{"compound": "LaIrAsF", "space_group": "P4/nmm", "method": "r²SCAN", "electric field gradient Vzz at La [×10²¹ V/m²]": -4.61, "asymmetry parameter η of the La EFG tensor": 0.00, "La quadrupolar coupling magnitude [MHz]": 23.0, "highest La NQR frequency [MHz]": 4.92, "electric field gradient Vzz at As [×10²¹ V/m²]": -9.21, "asymmetry parameter η of the As EFG tensor": 0.00}
{"compound": "Ni5Zn2As", "space_group": "I4/mmm", "method": "r²SCAN", "mean net atomic charge of Ni from Bader analysis [e]": -0.06, "mean net atomic charge of Zn from Bader analysis [e]": 0.23, "mean net atomic charge of As from Bader analysis [e]": -0.19}
{"compound": "Mg8Ir2Pd", "space_group": "Immm", "method": "r²SCAN", "mean Mg Bader volume [Å^3]": 6.7, "mean Ir Bader volume [Å^3]": 48.6, "mean Pd Bader volume [Å^3]": 45.3}
{"compound": "Ra2Ca2Sb2O", "space_group": "I4/mmm", "system": "121Sb Mössbauer spectrum", "method": "r2SCAN+rVV10", "isomer shift (IS) at the Sb site relative to InSb [mm/s]": 1.49, "Sb Mössbauer quadrupole coupling constant e²qQ [mm/s]": -1.45, "electric field gradient Vzz at Sb [×10²¹ V/m²]": 3.30, "asymmetry parameter η of the Sb EFG tensor": 0.00}
{"compound": "SrCaCd2Pb2", "space_group": "P3m1", "method": "r²SCAN", "Ca quadrupolar coupling magnitude [MHz]": 0.106, "highest Ca NQR frequency [MHz]": 0.023}
{"compound": "Ta6Rh5Pd", "space_group": "Immm", "method": "r²SCAN", "free-carrier plasma frequency [eV]": 6.28, "r.m.s. Fermi speed [×10⁵ m/s]": 5.80, "resistivity–mean free path product (ρλ) [×10⁻¹⁶ Ω m²]": 7.67, "minimum unscreened plasma frequency [eV]": 6.12, "Drude plasma energy (maximum over directions) [eV]": 6.56, "ρλ product along the best axis [×10⁻¹⁶ Ω m²]": 7.15}
{"compound": "Ni3Au2Ga2", "space_group": "R-3m", "method": "r²SCAN", "free-carrier plasma frequency [eV]": 5.65, "r.m.s. Fermi speed [×10⁵ m/s]": 5.63, "resistivity–mean free path product (ρλ) [×10⁻¹⁶ Ω m²]": 8.93, "minimum unscreened plasma frequency [eV]": 5.20, "Drude plasma energy (maximum over directions) [eV]": 5.86, "ρλ product along the best axis [×10⁻¹⁶ Ω m²]": 8.52}
{"compound": "CoNiB2", "space_group": "Amm2", "method": "r²SCAN", "ΔEf [eV per atom]": -0.25}
{"compound": "CaTiPt2", "space_group": "P4/mmm", "method": "r²SCAN", "Ti quadrupolar coupling magnitude [MHz]": 11.2, "highest Ti NQR frequency [MHz]": 2.39}
{"compound": "WAs2O8", "space_group": "C2/m", "method": "r2SCAN+rVV10", "electron effective mass along b [m_e]": 0.42, "electron effective mass at 2° from [10−1] [m_e]": 5.4, "effective electron mass at 20° to the ab-plane normal [m_e]": 11}
{"compound": "LaIr2Zn4", "space_group": "P4_2/mnm", "method": "r²SCAN", "occupation n_5d per La atom": 2.4, "occupied La 5d band centre relative to EF [eV]": -3.14, "occupation n_4f per La atom": 0.3, "occupied La 4f band centre relative to EF [eV]": -1.85, "occupation n_5d per Ir atom": 8.5, "occupied Ir 5d band centre relative to EF [eV]": -2.30}
{"compound": "SrCaAg4In2", "space_group": "R-3m", "method": "r²SCAN", "unscreened Drude plasma frequency ħω_p [eV]": 5.69, "minimum unscreened plasma energy over polarizations [eV]": 4.89, "energy of the lowest plasmon mode [eV]": 9.67, "plasmonic FOM (−Re ε/Im ε) at 633 nm": 1.4, "solar absorptance at zero transmittance [%]": 29, "VLT (10 nm film) [%]": 50}